DFT results

Calculations on a surface Ga atom (bonded to 3 O, and to N of the adsorbate; level with the adsorbate-free surface's top heavy atom; one of 2 alike) beside the adsorbed product of the step Hf(NMe2)4 → Hf(NMe2)3* + NMe2* on bare (010)-oriented β-Ga2O3 surface (areal coverage of 0.73 per square nanometer) with HSE06 ΔSCF on r2SCAN+rVV10 geometries (remark: its lab check passed, but had no case like this; the surface is metastable, as it has a lower form; the product may have lower forms) yield a Ga 2p3/2 CLS relative to the substrate component of -0.38 eV.
Calculations on a surface Ga atom (bonded to 4 O, and to N of the adsorbate; 1.0 Å below the adsorbate-free surface's top heavy atom) beside the adsorbed product of the step O-Zr(NMe2)3* + H2O → O-Zr(NMe2)2(OH)* + HNMe2 (earlier: Zr(NMe2)4 binds at O-H and loses NMe2 as HNMe2) on amorphous InGaZnO4 with 6.9 OH groups/nm² (areal coverage of 0.86 per square nanometer) with PBEsol ΔSCF on r2SCAN+rVV10 geometries (remark: its lab check passed, but had no case like this; one small patch, and a learned potential made the glass; the surface is metastable, as it has a lower form; the product may have lower forms) yield a Ga 2p3/2 CLS relative to the substrate component of 0.08 eV.